Calculated properties

Within a calculation of masses (PBEsol's bands fitted to HSE06's, with spin-orbit coupling), orthorhombic BaZnGeSe<sub>4</sub> (I222) (carriers: electrons) is found to have a HSE06 conduction-band effective mass in the light-mass direction of 0.35 m0, a HSE06 conduction-band effective mass in the heavy-mass direction of 0.45 m0, an n-type DOS effective mass m<sub>d</sub>* at the HSE06 level of 0.40 m0, an assured electron DOS mass m<sub>de</sub> calculated with the HSE06 hybrid functional of 0.40 m0, a HSE06 Fermi surface complexity factor for electrons of 1.0 and an assured electron complexity factor (HSE06) of 1.0.